{"formula": "PoO4Te", "sg": "#46", "xc": "r2SCAN+rVV10", "shear modulus [GPa]": 33, "Young's modulus [GPa]": 80}
{"formula": "MnNi3", "sg": "P63/mmc", "xc": "r2SCAN meta-GGA", "shear modulus [GPa]": 81, "Young's modulus [GPa]": 213}
{"formula": "CuPt", "sg": "#187", "xc": "DFT (PBEsol)", "shear modulus [GPa]": 83, "Young's modulus [GPa]": 222}
{"formula": "In3Cu4Zr4Ge", "sg": "#215", "xc": "r2SCAN meta-GGA", "shear modulus [GPa]": 67, "Young's modulus [GPa]": 168}
{"formula": "VNiKS4", "sg": "#136", "xc": "r2SCAN+rVV10", "shear modulus [GPa]": 9, "Young's modulus [GPa]": 24}
{"formula": "Ni9Mg2Pr", "sg": "#166", "xc": "r2SCAN meta-GGA", "shear modulus [GPa]": 67, "Young's modulus [GPa]": 174}
{"formula": "La4CuGaP2F2", "sg": "P63/mmc", "xc": "r2SCAN meta-GGA", "shear modulus [GPa]": 34, "Young's modulus [GPa]": 89}
{"formula": "AgPt3O4", "sg": "Pm-3n", "xc": "r2SCAN meta-GGA", "shear modulus [GPa]": 63, "Young's modulus [GPa]": 172}
{"formula": "ScZn3N3", "sg": "#194", "xc": "r2SCAN meta-GGA", "shear modulus [GPa]": 92, "Young's modulus [GPa]": 233}
{"formula": "RuBi6O12", "sg": "#2", "xc": "r2SCAN meta-GGA", "shear modulus [GPa]": 25, "Young's modulus [GPa]": 69}
{"formula": "Th2CdZnAs2N2", "sg": "Pccm", "xc": "r2SCAN+rVV10", "shear modulus [GPa]": 47, "Young's modulus [GPa]": 119}
{"formula": "AuPd2Y7", "sg": "#36", "xc": "r2SCAN meta-GGA", "shear modulus [GPa]": 19, "Young's modulus [GPa]": 52}
{"formula": "thorium diselenide (ThSe2)", "sg": "#164", "xc": "r2SCAN+rVV10", "shear modulus [GPa]": 13, "Young's modulus [GPa]": 34}
{"formula": "Sb3AsS6", "sg": "Pmc21", "xc": "r2SCAN+rVV10", "shear modulus [GPa]": 17, "Young's modulus [GPa]": 41}
{"formula": "VTaO4", "sg": "#13", "xc": "r2SCAN+rVV10", "shear modulus [GPa]": 90, "Young's modulus [GPa]": 237}
{"formula": "Ru2CuCl6", "sg": "#8", "xc": "r2SCAN meta-GGA", "shear modulus [GPa]": 19, "Young's modulus [GPa]": 49}
{"formula": "Cs2Ga2O7B2", "sg": "#14", "xc": "r2SCAN meta-GGA", "shear modulus [GPa]": 17, "Young's modulus [GPa]": 44}
{"formula": "Zn2CdMg2Te5", "sg": "#119", "xc": "r2SCAN+rVV10", "shear modulus [GPa]": 17, "Young's modulus [GPa]": 44}
{"formula": "Ga4Co5Fe", "sg": "#123", "xc": "r2SCAN meta-GGA", "shear modulus [GPa]": 96, "Young's modulus [GPa]": 247}
{"formula": "Eu2La", "sg": "#166", "xc": "r2SCAN+rVV10", "shear modulus [GPa]": 13, "Young's modulus [GPa]": 30}
{"formula": "alpha-V3S", "xc": "r2SCAN meta-GGA", "shear modulus [GPa]": 104, "Young's modulus [GPa]": 268}
{"formula": "Cu3Au-type Pt3Mg", "xc": "r2SCAN+rVV10", "shear modulus [GPa]": 91, "Young's modulus [GPa]": 240}
{"formula": "Ti2MnLaO6", "sg": "#31", "xc": "r2SCAN meta-GGA", "shear modulus [GPa]": 81, "Young's modulus [GPa]": 212}
{"formula": "Y3Pd2", "sg": "R-3", "xc": "r2SCAN meta-GGA", "shear modulus [GPa]": 9, "Young's modulus [GPa]": 26}